{"compound": "Sc4AuCSb", "space_group": "Cmcm, no. 63", "method": "r²SCAN", "free-carrier plasma energy without interband screening [eV]": 1.54, "unscreened plasma energy (minimum over polarisation directions) [eV]": 1.49, "lowest plasmon energy ħω_pl [eV]": 13.94, "solar energy absorption of an opaque layer [%]": 54, "visible light transmittance of a 10 nm film [%]": 30, "width of the hyperbolic region [eV]": 0.00}
{"compound": "Cu2MoO4", "space_group": "Fd-3m", "method": "r²SCAN shifted to the HSE06 gap", "α at 589 nm (direct transitions only) [per μm]": 9.9, "ideal solar conversion efficiency of a 0.5 micron thick PV cell without phonon-assisted absorption [%]": 22.9}
{"compound": "CaAsSe3", "space_group": "P21/c, no. 14", "method": "r²SCAN+rVV10", "nearest-neighbour bond length d(As–Se) [Å]": 2.30, "nearest-neighbour bond length d(Ca–Se) [Å]": 3.02}
{"compound": "CsAgHgS2", "space_group": "Cmme", "method": "r²SCAN+rVV10", "electron effective mass along b [m_0]": 0.26, "electron effective mass along a [m_0]": 0.44, "electron effective mass along [001] [m_0]": 0.54}
{"compound": "Zn6Ga8Sn", "space_group": "R-3", "method": "r²SCAN", "average volume per atom [Å³/atom]": 17.6}
{"compound": "Ba2HgTe2F2", "space_group": "P-4m2, no. 115", "method": "r²SCAN+rVV10", "calculated direct gap E_g^dir [eV]": 1.47, "calculated band-gap energy (incl. SOC) [eV]": 1.26}
{"compound": "CaY3Ir8", "space_group": "R3m, no. 160", "method": "r²SCAN", "electronic density of states at the Fermi level N(E_F) [per eV per atom]": 0.74}
{"compound": "Nb3RhN", "space_group": "Cmcm, no. 63", "method": "r²SCAN", "occupation n_4d per Nb atom": 3.9, "Nb 4d-band center vs. E_F (occupied states) [eV]": -2.82, "occupation n_4d per Rh atom": 8.2, "Rh 4d-band center vs. E_F (occupied states) [eV]": -3.37, "occupation n_2p per N atom": 4.0, "N 2p-band center vs. E_F (occupied states) [eV]": -6.28}
{"compound": "LaRh3Pt2", "space_group": "P6/mmm, no. 191", "method": "r²SCAN", "resistivity–mean free path product along the worst axis [×10⁻¹⁶ Ω m²]": 12.1}
{"compound": "Ca2Pd3Sb4", "space_group": "I4/mmm", "method": "r²SCAN", "ΔH_f [eV/atom]": -0.77}
{"compound": "BaP4O11", "space_group": "P21/c, no. 14", "method": "r²SCAN shifted to the HSE06 gap", "zero-frequency electronic refractive index": 1.48, "ε_∞": 2.20, "refractive index at a wavelength of 589 nm": 1.49, "Δn (long-wavelength limit)": 0.036, "Δn at 589 nm": 0.037, "ν_d": 77}
{"compound": "RbTlHgCl6", "space_group": "P312, no. 149", "method": "r²SCAN+rVV10", "mean Rb Bader volume [Å3]": 29.1, "mean Tl Bader volume [Å3]": 17.7, "mean Hg Bader volume [Å3]": 19.8, "mean Cl Bader volume [Å3]": 33.5}